First-principles data

At the r2SCAN+rVV10 level, bis(dimethylamino)dimethylsilane adsorbed on methyl-terminated amorphous SiO2 with residual OH (2.8 Si-CH3 and 1.4 OH per nm²), a model of SiOCH (1.45 nm² periodic slab model) (remark: one patch of a glass that a learned potential made; the slab may have a lower form) shows a change in the cell's dipole moment on adsorption (positive if its positive end points outward) of 0.40 e Å, a zero-point correction to the adsorption energy of 0.04 eV and a harmonic entropy of adsorption (250 °C, 1 bar) of -195 J/(mol K).